C16H9NO6 (Pc, no. 7) / r2SCAN+rVV10 shifted to the HSE06 gap / computed onset energy in excess of the band gap Eg 0.19 eV / direct absorption onset at α = 10 μm⁻¹ 2.77 eV / α at 589 nm (direct transitions only) 0.00 per μm / ideal solar cell efficiency η (thickness L = 0.5 μm, direct absorption) 6.1 %
LiSr3RuO6 (R-3c, no. 167) / DFT-r2SCAN / effective mass of holes in the a–b plane 8.3 m0 / m*h,∥c 11 m0
La12Fe6Sn (Im-3) / DFT-r2SCAN / DOS at EF 0.95 per eV per atom
WMnCo (Imma, no. 74) / DFT-r2SCAN / total magnetic moment per atom 0.00 Bohr magnetons per atom
Y2AgSn3 (Fmmm, no. 69), Mössbauer signal from 119Sn nuclei / DFT-r2SCAN / mean isomer shift δ with respect to CaSnO3 or SnO2 1.99 mm/s
ScPd4In3 (I4/mmm, no. 139) / DFT-r2SCAN (remark: metallic, and in good metals electrons carry most of the heat) / B/G 3.21 / longitudinal sound velocity 4.40 km s⁻¹ / transverse elastic wave velocity vt 2.06 km s⁻¹ / average elastic wave velocity vm 2.32 km s⁻¹ / T_Debye 267 K / minimum phonon thermal conductivity 0.71 W/m·K
Zr2TaPt (P4/mmm, no. 123) / DFT-r2SCAN / real part of the dielectric function at 633 nm -9.3 / dielectric loss factor ε″ at 633 nm wavelength 24
BaSrH2Se (Cmcm, no. 63) / DFT-r2SCAN / magnitude of CQ(Sr) 17.8 MHz / highest ν_NQR(Sr) 2.94 MHz / EFG Vzz (H) 0.11 ×10²¹ V/m² / asymmetry parameter of the electric field gradient at H 0.23 / magnitude of CQ(H) 0.0076 MHz / highest ν_NQR(H) 0.0062 MHz
CaSn2Sb2 (Cmcm) / DFT-HSE06 / computed VBM–CBM gap 0.00 eV
Sr2Cu4AgSb3 (P-4m2) / DFT-r2SCAN / mass density 6.95 g/cm³
Hf3Rh2PdAl3 (P-62m) / DFT-r2SCAN / C11 243 GPa / C12 104 GPa / C13 154 GPa / C33 165 GPa / C44 95.7 GPa
La3Mg2Zn (P4/mmm, no. 123) / DFT-r2SCAN / free-carrier plasma frequency 2.98 eV / RMS Fermi velocity 3.24 ×10⁵ m/s / ρ0λ product 20.8 ×10⁻¹⁶ Ω m² / smallest principal plasma frequency 2.90 eV / highest plasma frequency ωp in any direction 3.01 eV / resistivity–mean free path product along the best axis 19.7 ×10⁻¹⁶ Ω m²
Ca4Au3Ge (Pmm2) / DFT-r2SCAN / bulk modulus 52 GPa
Mn2Ga2S5 (P-3m1) / r2SCAN+rVV10 / atomic volume 19.7 Å3/atom
Y3Mg3Rh2Ag (P-62m, no. 189) / DFT-r2SCAN / EFG Vzz (Y) 3.97 ×10²¹ V/m² / asymmetry parameter of the electric field gradient at Y 0.53 / EFG Vzz (Mg) -0.34 ×10²¹ V/m² / asymmetry parameter of the electric field gradient at Mg 0.54 / magnitude of CQ(Mg) 1.66 MHz / highest ν_NQR(Mg) 0.473 MHz
ScHfCoRu (F-43m, no. 216) / DFT-r2SCAN / Ru 4d PDOS per atom integrated over occupied states 7.5 / occupied Ru 4d band center relative to the Fermi level -2.44 eV